First-principles data

With rev-vdW-DF2, we obtain for tetragonal PbZnO2 (space group P4mm) (remark: doubtful) a reciprocal of the direction-averaged inverse hole effective mass of 0.870 mₑ.
Calculations on orthorhombic Na5LiS6 (space group Amm2) with DFT (PBE) yield a reciprocal of the direction-averaged inverse hole effective mass of 1.009 mₑ.
Calculations on BaSrZrTiO6 (space group Pmm2) with vdW-DF-C09 (remark: doubtful) yield a reciprocal of the direction-averaged inverse hole effective mass of 1.228 mₑ.
Calculations on tetragonal BaSrHfSnO6 (space group P4/n) with DFT (PBEsol) (remark: doubtful) yield a reciprocal of the direction-averaged inverse hole effective mass of 1.370 mₑ.
With PBEsol+D3(BJ), we obtain for trigonal Mg3P2 (space group P-3m1) a reciprocal of the direction-averaged inverse hole effective mass of 0.306 mₑ.
With DFT (PBE), we obtain for HfTiZr2O8 (space group P-42m) (+1.5% uniaxial strain along [001]) (remark: doubtful) a reciprocal of the direction-averaged inverse hole effective mass of 2.671 mₑ.
Calculations on SrClI (space group F-43m) with DFT (PBEsol) yield a reciprocal of the direction-averaged inverse hole effective mass of 0.853 mₑ.
With DFT (LDA), we obtain for tetragonal BaSnBr4 (space group P4/nmm) a reciprocal of the direction-averaged inverse hole effective mass of 0.982 mₑ.
With PBE+D3(BJ), we obtain for monoclinic H2CdGeO4 (space group Pm) (under biaxial strain of -1% in the (001) plane) a reciprocal of the direction-averaged inverse hole effective mass of 1.490 mₑ.
With rev-vdW-DF2, we obtain for orthorhombic Ge2SeTe (space group Pmn21) (remark: doubtful: the gap is so narrow that the bands may be inverted) a reciprocal of the direction-averaged inverse hole effective mass of 0.256 mₑ.
With PBE+D3+SOC, we obtain for rhombohedral Cd2SnGeO6 (space group R3) a reciprocal of the direction-averaged inverse hole effective mass of 2.064 mₑ.
Calculations on YSc3GaN5 (space group R3m) (on the lattice of YSc3InN5) with DFT (PBE) yield a reciprocal of the direction-averaged inverse hole effective mass of 0.592 mₑ.
Calculations on MgSnO2 (space group P21/m) (+1% uniaxial strain along [010], other dimensions held) with revPBE+D3(BJ) yield a reciprocal of the direction-averaged inverse hole effective mass of 1.122 mₑ, an energy difference ΔE with respect to the unstrained lattice of 0.278 meV atom⁻¹ and a uniaxial stress σ (positive in tension) of 0.811 GPa.
Calculations on monoclinic HfZrS4 (space group P2/m) (under biaxial strain of -1% in the (100) plane) with WC yield a reciprocal of the direction-averaged inverse hole effective mass of 0.601 mₑ.
Calculations on trigonal InGaAlSb3 (space group P3m1) with DFT (r2SCAN) (remark: doubtful: the gap is so narrow that the bands may be inverted) yield a reciprocal of the direction-averaged inverse hole effective mass of 0.075 mₑ.
With GFN1-xTB (tight binding), we obtain for orthorhombic HfTi3O8 (space group Cmmm) (under biaxial strain of -1.5% in the (010) plane) a reciprocal of the direction-averaged inverse hole effective mass of 0.838 mₑ, an energy difference ΔE with respect to the unstrained lattice of 5.633 meV atom⁻¹ and a direction-averaged in-plane stress σ_ip (positive for tension) of -6.408 GPa.
Calculations on a two-dimensional structure of SnPtS4 (+1% uniaxial strain along the shortest lattice vector) with DFT (LDA) yield a reciprocal of the direction-averaged inverse hole effective mass of 0.466 mₑ.
Calculations on orthorhombic Na2CuP (space group Cmcm) (+2.4% strain along the [100] axis, no transverse cell relaxation) with DFT (PBEsol) yield a reciprocal of the direction-averaged inverse hole effective mass of 0.576 mₑ, an energy difference ΔE with respect to the unstrained lattice of 2.384 meV atom⁻¹ and a uniaxial stress σ (positive in tension) of 1.692 GPa.
Calculations on tetragonal MgSn3Cd2O6 (space group P4mm) (at 3 GPa) with optB88-vdW yield a reciprocal of the direction-averaged inverse hole effective mass of 0.753 mₑ.
Calculations on orthorhombic BaCaTi2O6 (space group Amm2) with DFT (r2SCAN) yield a reciprocal of the direction-averaged inverse hole effective mass of 1.290 mₑ.
With r2SCAN+rVV10, we obtain for orthorhombic Sn3SiO8 (space group Pmmm) (+2% biaxial (010) strain at constant perpendicular cell length) a reciprocal of the direction-averaged inverse hole effective mass of 2.071 mₑ.
With DFT (PBE), we obtain for rhombohedral Zn7Se2Te5 (space group R3m) (under biaxial strain of -2.4% in the (0001) plane) a reciprocal of the direction-averaged inverse hole effective mass of 0.211 mₑ, an energy difference ΔE with respect to the unstrained lattice of 10.56 meV atom⁻¹ and a direction-averaged in-plane stress σ_ip (positive for tension) of -2.545 GPa.
With DFT (PBEsol), we obtain for monoclinic InGa4AlN6 (space group Cm) (under biaxial strain of +1% in the (010) plane) a reciprocal of the direction-averaged inverse hole effective mass of 0.448 mₑ, an energy difference ΔE with respect to the unstrained lattice of 2.542 meV atom⁻¹ and a direction-averaged in-plane stress σ_ip (positive for tension) of 3.564 GPa.
Calculations on Ga2InN3 (space group P-3m1) with DFT (LDA) (remark: doubtful: the gap is so narrow that the bands may be inverted) yield a reciprocal of the direction-averaged inverse hole effective mass of 0.596 mₑ.
Calculations on rhombohedral CdSnO3 (space group R32) (lattice fixed to that of ZnSnO3) with DFT (PBEsol) yield a reciprocal of the direction-averaged inverse hole effective mass of 1.284 mₑ.
With DFT (LDA), we obtain for monoclinic MgPbCl2Br2 (space group Cm) a reciprocal of the direction-averaged inverse hole effective mass of 0.953 mₑ.
Calculations on monoclinic ScInN2 (space group C2/m) with DFT (PBE) (remark: doubtful) yield a reciprocal of the direction-averaged inverse hole effective mass of 0.617 mₑ.
Calculations on NaHP2O6 (space group R32) with DFT (PBEsol) (remark: doubtful) yield a reciprocal of the direction-averaged inverse hole effective mass of 2.231 mₑ.
With DFT (LDA), we obtain for alpha-Al2O3 (under biaxial strain of -2.4% in the (0001) plane) a reciprocal of the direction-averaged inverse hole effective mass of 1.192 mₑ, an energy difference ΔE with respect to the unstrained lattice of 19.11 meV atom⁻¹ and a direction-averaged in-plane stress σ_ip (positive for tension) of -15.40 GPa.
With DFT (PBEsol), we obtain for Bi2Al4O9 (space group Pbam) (-2% biaxial strain in the (001) plane) a reciprocal of the direction-averaged inverse hole effective mass of 1.886 mₑ, an energy difference ΔE with respect to the unstrained lattice of 7.892 meV atom⁻¹ and a direction-averaged in-plane stress σ_ip (positive for tension) of -5.061 GPa.
With DFT (PBEsol), we obtain for hexagonal WMoO4 (space group P-6m2) (under biaxial strain of -2% in the (0001) plane) a reciprocal of the direction-averaged inverse hole effective mass of 0.506 mₑ.
With revPBE, we obtain for In2Al3BN6 (space group P3m1) (remark: doubtful: the gap is so narrow that the bands may be inverted) a reciprocal of the direction-averaged inverse hole effective mass of 0.522 mₑ.